OH-terminated amorphous InGaZnO4 (6.9 OH nm⁻²), Ga atom (in C2H6GaO; bonded to C and O, and to 2 O of the surface) of the adsorbed product of the step O-GaEt2* + H2O → O-GaEt(OH)* + C2H6 (earlier: GaEt3 binds at O-H and loses Et as C2H6), areal coverage of 0.86 per square nanometer by HSE06 ΔSCF on r2SCAN+rVV10 geometries (remark: its lab check passed, but had no case like this; one small patch, and a learned potential made the glass; the surface is metastable, as it has a lower form; its calibration, in a metal, may not carry over; the product may have lower forms) => Ga 2p3/2 core-level binding energy (CLBE, from the surface's pre-adsorption vacuum level, aligned to one measured peak) 1122.43 eV
GaN(0001) slab with three F adatoms per four first-layer Ga atoms, surface Ga atom (bonded to 3 N and F; 1.8 Å below the surface's top heavy atom; one of 6 alike) by PBEsol ΔSCF on r2SCAN+rVV10 geometries (remark: its lab check passed, but had no case like this; the slab has an unscreened polarization field; its calibration, in a metal, may not carry over) => Ga 2p3/2 core-electron binding energy (CEBE) relative to vacuum after calibration to a single measured line 1124.32 eV
clean GaAs(110), surface Ga atom (bonded to 3 As, and to C of the adsorbate; 0.1 Å below the adsorbate-free surface's top heavy atom) beside reacted InMe3 (split into C2H6In (on As) and CH3 (on Ga)), areal coverage of 0.74 per square nanometer by HSE06 ΔSCF on r2SCAN+rVV10 geometries (remark: its lab check passed, but had no case like this; its calibration, in a metal, may not carry over; other products may be lower) => Ga 2p3/2 core-level binding energy (CLBE, from the surface's pre-adsorption vacuum level, aligned to one measured peak) 1121.41 eV
fluorinated β-Ga2O3(010), with 2.9 terminal F and 8.7 bridging F per nm², surface Ga atom (bonded to 2 F and 3 O; 1.6 Å below the surface's top heavy atom; one of 4 alike) by HSE06 ΔSCF on r2SCAN+rVV10 geometries (remark: its lab check passed, but had no case like this; the surface is metastable, as it has a lower form; its calibration, in a metal, may not carry over) => Ga 2p3/2 core-electron binding energy (CEBE) relative to vacuum after calibration to a single measured line 1124.85 eV